Zn in place of Al at the 180° domain wall on (10-10) in wurtzite AlN, the zigzag inversion boundary IDB*, charge -1, one defect per 185 Å² of wall by PBEsol on r2SCAN+rVV10 geometries (remark: not checked against measurements; uncorrected for its images' field, which can attract the wall) → binding energy to the wall (positive if they attract) 0.053 eV, size of its energy difference between the two domains 0.000 eV
Mn in place of Ti paired with a vacancy of O at the head-to-tail 90° domain wall on (101) in tetragonal PbTiO3, charge state 0, defect sites at (0.5, 0.5, 0.5) and (0.5, 0.5, 1) in the non-polar parent cell, 89 Å² of wall per defect by LDA on r2SCAN+rVV10 geometries (remark: not checked against measurements; one structure has almost no gap) → binding energy to the wall (positive if they attract) 0.084 eV, size of its energy difference between the two domains 0.817 eV